DFT results

Mg2InGa in P4/mmm, No. 123 by DFT (r2SCAN) (remark: doubtful: the k-mesh, or the interpolation on it, may be too coarse) -> unit-cell parameter a 3.166 Å, c lattice constant 8.235 Å
In4P3Sb in P1, No. 1, neutral V_In defect (site 2 of 4), relative to the pure elements, supercell of 32 atoms by r2SCAN+D3(BJ) -> defect formation enthalpy ΔHf 2.62 eV
Mg4IrPdIn2 in P-6m2, No. 187, (11-20) face, 6.9 Å thick by DFT (r2SCAN) -> work function 4.13 eV
Nb2MoWO10 in P-4m2, No. 115 by DFT (LDA) -> mean density of states in a window of roughly ±0.4 eV centred on EF 0.298 states/eV per atom
La5YAs6 in C2/m, No. 12, (010) face, 6.4 Å thick by DFT (PBEsol) -> mean density of states in a window of roughly ±0.2 eV centred on EF 0.529 states/eV per atom
YFe2Ge2 in I4/mmm, No. 139 by DFT (r2SCAN) -> mean density of states in a window of roughly ±0.2 eV centred on EF 0.628 states/eV per atom, degree of spin polarisation around EF -35.03 %, largest local spin magnetic moment μ_spin 2.384 Bohr magnetons
BeGeN2 in Pna21, No. 33, (100) face, 12.9 Å thick by PET-MAD-S 1.6 (machine-learned potential) -> specific surface energy 2.19 J m-2
CoGe (cobalt monogermanide) in Pnma, No. 62, (100) face, 13.4 Å thick by BEEF-vdW (remark: doubtful) -> work function 4.90 eV
BaAuSb in P63/mmc, No. 194, neutral V_Sb defect, calculated in a cell of 24 atoms by SG4 -> computed gap between the highest occupied and lowest unoccupied levels 0.000 eV
MgMn2O8, W_Mn defect in a sheet, 1 out of 6 by hybrid DFT (HSE06) (remark: doubtful) -> E_vac − E_VBM 9.09 eV
Ga3AlP3As in Pmm2, (010) surface, 9.7 Å film by WC -> computed energy gap 0.89 eV
CuGa2S3Br in P1, No. 1 by DFT (r2SCAN) -> unit-cell parameter a 3.699 Å, b-axis length 6.512 Å, c lattice constant 6.635 Å, ρ 4.157 g/cm^3, mean distance to the closest neighbouring atom 2.280 Å, average distance between Br and its 2 nearest neighbours 2.446 Å
Pb3Sn2SeTe4 in I4/mmm, No. 139, (100) face, 4.5 Å thick by hybrid DFT (HSE06) (remark: doubtful: it includes the strain energy of another functional's geometry) -> specific surface energy 0.15 J m-2
In3GaAl4Sb8 in Pm, neutral Sb-on-In antisite (site 2 of 3), 32-atom cell, from the pure elements by MS0 (remark: doubtful: it includes the strain energy of another functional's geometry) -> defect formation enthalpy ΔHf 1.58 eV
HfTa3WC5 in I4mm, No. 107 by DFT (PBEsol) -> single-crystal elastic constant C33 739.5 GPa, single-crystal elastic constant C44 173.2 GPa, polycrystalline Poisson's ratio ν (Hill average) 0.232, polycrystalline longitudinal elastic wave velocity vl 6.526 km s⁻¹, vt (polycrystal) 3.854 km s⁻¹, Debye temperature from elastic constants 571.4 K
TiRh3 in Pm-3m, No. 221, Pd_Rh defect, 1 out of 24 by DFT (r2SCAN) -> energy of substitution 0.10 eV